Calculations on trigonal Sn$_2$Pb$_3$GeP$_6$ [P31m, no. 157] with MACE-MPA-0 (machine-learned potential) (remark: doubtful: it includes the strain energy of another functional's geometry) yield a heat of formation of 0.1 eV atom⁻¹.
With PBEsol, we obtain for monoclinic In$_2$S$_2$Se [C2, no. 5] (remark: doubtful: it includes the strain energy of another functional's geometry) a heat of formation of -0.5 eV atom⁻¹.
Calculations on Mg2SSe [R3m] with r²SCAN (remark: doubtful: it includes the strain energy of another functional's geometry) yield a heat of formation of -1.5 eV atom⁻¹.
With vdW-DF2, we obtain for a freestanding sheet of Cr$_2$I$_5$Br (remark: doubtful: it includes the strain energy of another functional's geometry) a heat of formation of -0.8 eV atom⁻¹.
With PBE, we obtain for monoclinic GaScO$_3$ [Cm, no. 8] (remark: doubtful: it includes the strain energy of another functional's geometry) a heat of formation of -2.7 eV atom⁻¹.
With PBE, we obtain for monoclinic CdZn$_2$Mg$_4$O$_7$ [C2/m, no. 12] a heat of formation of -2.0 eV atom⁻¹.
With SevenNet-0 (machine-learned potential), we obtain for monoclinic CuLiO$_2$ [C2/m, no. 12] a heat of formation of -1.1 eV atom⁻¹.
With LDA, we obtain for monoclinic Cs$_4$Sb$_3$AsP$_2$ [Cm, no. 8] (remark: doubtful: it includes the strain energy of another functional's geometry) a heat of formation of -0.3 eV atom⁻¹.